crystal & symmetry & method & result \\
\hline
Co$_6$ZnAs$_4$ & P-6m2, no. 187 & r²SCAN & average Co Bader charge 0.15 e; average Zn Bader charge 0.66 e; average As Bader charge -0.39 e \\
Mg4RhPt3 & I4/mmm & r²SCAN & average Mg Bader charge 1.62 e; average Rh Bader charge -1.31 e; average Pt Bader charge -1.72 e \\
TaRhGe & F-43m, no. 216 & r²SCAN & average Ta Bader charge 1.52 e; average Rh Bader charge -1.31 e; average Ge Bader charge -0.21 e \\
ZnSi$_{64}$ & P-43m, no. 215 & r²SCAN & average Zn Bader charge 0.18 e; average Si Bader charge 0.00 e \\
Li2CuPtO4 & P2/m & r2SCAN+U & average Li Bader charge 0.91 e; average Cu Bader charge 1.14 e; average Pt Bader charge 1.55 e; average O Bader charge -1.13 e \\
Hf$_3$NiPd$_3$As$_4$ & Pm, no. 6 & r²SCAN & average Hf Bader charge 1.73 e; average Ni Bader charge -0.13 e; average Pd Bader charge -0.53 e; average As Bader charge -0.87 e \\
TiRuPdAl & P4mm, no. 99 & r²SCAN & average Ti Bader charge 1.49 e; average Ru Bader charge -1.70 e; average Pd Bader charge -1.55 e; average Al Bader charge 1.76 e \\
chkalovite Na$_2$BeSi$_2$O$_6$ & - & r²SCAN & average Na Bader charge 0.89 e; average Be Bader charge 1.77 e; average Si Bader charge 3.33 e; average O Bader charge -1.70 e \\
Mg$_5$In$_2$Si$_2$ & Cmce, no. 64 & r²SCAN & average Mg Bader charge 1.51 e; average In Bader charge -1.43 e; average Si Bader charge -2.35 e \\
GdSb$_3$O$_9$ & P2$_1$/m, no. 11 & r²SCAN & average Gd Bader charge 2.25 e; average Sb Bader charge 3.12 e; average O Bader charge -1.29 e \\
Zr$_2$Pt$_9$Ag & P4/mmm, no. 123 & r²SCAN & average Zr Bader charge 1.96 e; average Pt Bader charge -0.47 e; average Ag Bader charge 0.29 e \\
Nb$_2$VRu$_3$ & P4/mmm, no. 123 & r²SCAN & average Nb Bader charge 1.06 e; average V Bader charge 1.15 e; average Ru Bader charge -1.09 e \\
La2MgGe2 & P4/mbm & r²SCAN & average La Bader charge 1.30 e; average Mg Bader charge 0.81 e; average Ge Bader charge -1.71 e \\
Y$_2$In$_3$PuTe$_6$ & C2/m, no. 12 & r2SCAN+rVV10 & average Y Bader charge 1.83 e; average In Bader charge 0.56 e; average Pu Bader charge 1.54 e; average Te Bader charge -1.15 e \\
HfTiMnFe & P4mm, no. 99 & r²SCAN & average Hf Bader charge 1.04 e; average Ti Bader charge 1.11 e; average Mn Bader charge -0.88 e; average Fe Bader charge -1.27 e \\
Ba$_4$AsS$_2$ & Cmcm, no. 63 & r2SCAN+rVV10 & average Ba Bader charge 1.27 e; average As Bader charge -1.92 e; average S Bader charge -1.50 e \\